Calculated properties

We ran r2SCAN meta-GGA on intermetallic CaYRhGa (No. 38) and found that its imaginary part of the dielectric constant due to interband transitions at 0.5 eV is 47, its imaginary part of the dielectric constant due to interband transitions at 0.75 eV is 51, its imaginary part of the dielectric constant due to interband transitions at 1 eV is 46, its imaginary part of the dielectric constant due to interband transitions at 1.25 eV is 32, its imaginary part of the dielectric constant due to interband transitions at 1.5 eV is 24 and its imaginary part of the dielectric constant due to interband transitions at 2 eV is 17.

We ran r2SCAN meta-GGA on In2ZnIr2NiZr3 (No. 38) and found that its imaginary part of the dielectric constant due to interband transitions at 0.5 eV is 87, its imaginary part of the dielectric constant due to interband transitions at 0.75 eV is 41, its imaginary part of the dielectric constant due to interband transitions at 1 eV is 24, its imaginary part of the dielectric constant due to interband transitions at 1.25 eV is 26, its imaginary part of the dielectric constant due to interband transitions at 1.5 eV is 26 and its imaginary part of the dielectric constant due to interband transitions at 2 eV is 24.

When the strontium palladium indium arsenide Sr2Pd4InAs3 (No. 115) is calculated with r2SCAN meta-GGA, the imaginary part of the dielectric constant due to interband transitions at 3 eV is 5.1 and the imaginary part of the dielectric constant due to interband transitions at 5 eV is 6.7.

When Ta2MnB2 (Immm) is calculated with r2SCAN meta-GGA, the imaginary part of the dielectric constant due to interband transitions at 3 eV is 14 and the imaginary part of the dielectric constant due to interband transitions at 5 eV is 12.

When the calcium lanthanum antimonide CaLa2Sb2 (No. 127) is calculated with r2SCAN+rVV10, the imaginary part of the dielectric constant due to interband transitions at 3 eV is 12 and the imaginary part of the dielectric constant due to interband transitions at 5 eV is 8.8.

We ran r2SCAN meta-GGA on intermetallic TaW2Mo3 (No. 123) and found that its imaginary part of the dielectric constant due to interband transitions at 3 eV is 23 and its imaginary part of the dielectric constant due to interband transitions at 5 eV is 22.

We ran r2SCAN meta-GGA on the tin niobium sulfide SnNbS2 (No. 187) and found that its imaginary part of the dielectric constant due to interband transitions at 3 eV is 17 and its imaginary part of the dielectric constant due to interband transitions at 5 eV is 15.

When intermetallic MgNiRh (No. 74) is calculated with r2SCAN meta-GGA, the imaginary part of the dielectric constant due to interband transitions at 3 eV is 10 and the imaginary part of the dielectric constant due to interband transitions at 5 eV is 6.4.